DFT results

When Zn2STe (P3m1) is calculated with PBEsol on HSE06 bands + spin-orbit coupling, the hole mobility in the ab plane at 300 K is 215.0 cm²/(V s), the μ_h (∥ c, 300 K) is 29.59 cm²/(V s), the mean mobility of holes parallel to the strained plane at 300 K is 215.0 cm²/(V s) and the hole mobility μ_h normal to the plane of strain at 300 K is 29.59 cm²/(V s).